Simulation summary

Q: What does PBEsol give for a neutral vacant Al site in indium aluminum oxide (InAlO2) (space group R-3m) (supercell size: 28 atoms, reference: pure elements)?
A: The defect formation energy is 10.5 eV.

Q: What does PET-MAD-S 1.6 (machine-learned potential) give for the Au-Ga-Sn-Pb compound Au5Ga2SnPb (space group Cm)?
A: The transverse speed of sound in a polycrystal is 1.128 km/s and the elastic Debye temperature is 138.1 K.

Task: estimate the PET-OMat-S (machine-learned potential) result for magnesium vanadium aluminum carbide (MgV4AlC2) (space group P-6m2).
Answer: volume 13 Å³/atom

Q: What does LDA give for the (100) surface of SrNi2Sb2 (space group P4/nmm) (8.9 Å film)?
A: The density of states within about 0.2 eV of the Fermi level is 0.620 states/eV per atom.